First-principles data

DFT-HSE06 gives Li2Al2SeS3 in Pm (remark: doubtful: it includes the strain energy of another functional's geometry) an alloy formation enthalpy from the R3m parent compounds LiAlS2 and LiAlSe2 of -13.70 meV atom⁻¹.